Computed values

Be4MnSe5 [I-4]
functional: HSE
calculated band gap: 3.28 eV

BiPaS3 [P21/m]
functional: HSE
calculated band gap: 0.43 eV

pyrite-type SiN2
functional: GW (G0W0@r2SCAN)
calculated band gap: 7.26 eV

LaAuO3 [Pbcm]
functional: GW (G0W0@r2SCAN)
calculated band gap: 3.69 eV